DFT results

Compound	Symmetry	Case	Theory	Result
As3Sb	Pm, No. 6	at 0.5 GPa	DFT-PBEsol	lowest Γ-point phonon frequency excluding acoustic modes (imaginary reported as negative) 62.68 cm^-1
Ge3SiO8	R-3, No. 148	-1% isotropic strain within the (10-10) plane	PET-MAD-S 1.6 (machine-learned potential)	V/N 8.2 Å³/atom